wurtzite AlN, Y_Al–Ga_Al, charge +1, spin 1/2, about C1 symmetry, nucleus: Al with 4 N at 1.85 to 1.90 Å, 5.23 Å from the atom with the most spin; PBEsol on HSE06 geometries (remark: the isotropic part lacks core polarization); isotropic hyperfine parameter a for ²⁷Al 2.40 MHz; ²⁷Al anisotropic hyperfine constant b (A∥ = a + 2b) -0.19 MHz
alpha-Al2O3, point defect Os_Al, charge +3, spin 1, about C1 symmetry, nucleus: Al with 6 O at 1.79 to 2.10 Å, 2.92 Å from the atom with the most spin; PBEsol on HSE06 geometries (remark: the isotropic part lacks core polarization); isotropic hyperfine parameter a for ²⁷Al 9.99 MHz; ²⁷Al anisotropic hyperfine constant b (A∥ = a + 2b) 1.21 MHz